Calculations on the transition state in the aqueous cleavage of the Ga-N bond of GaF2(H2O)-NHGa(OH)2(H2O) (a cluster model of GaN) by water (3 further explicit waters, in pure water, hydrolysis; at this point: Ga-N breaks) with B3LYP-D4/C-PCM yield a d(Ga–N) for the bond to the leaving group of 3.156 Å and an imaginary frequency magnitude of 66 cm⁻¹.
With B3LYP-D4/C-PCM, we obtain for the TS of water-induced Ga–N bond cleavage in Ga(OH)F(H2O)–NHGa(OH)2(H2O), a GaN cluster model, in aqueous solution (3 further explicit waters, in pure water, hydrolysis; at this point: Ga-N breaks) a d(Ga–N) for the bond to the leaving group of 3.003 Å and an imaginary frequency magnitude of 90 cm⁻¹.